Simulation summary

Y2TiIr4Ga3 (P-4m2, tetragonal) by r2SCAN → electronic DOS at the Fermi energy 0.49 per eV per atom
YScGeO5 (C2/c, monoclinic) by r2SCAN → hole effective mass at 4° from the normal to the ab plane 0.81 m_e, b-axis hole mass mh,b 4.3 m_e, hole effective mass at 4 degrees from the crystallographic a direction 4.9 m_e
Rb2Th(AsO4)2 (P2_1/c, monoclinic) by HSE06 → computed direct gap Eg^dir 6.19 eV, computed Eg^SOC 6.13 eV, computed lowest direct bandgap including spin-orbit interaction 6.13 eV
C22H24O2 (P-1) by HSE06 → computed direct gap Eg^dir 3.31 eV, computed Eg^SOC 3.30 eV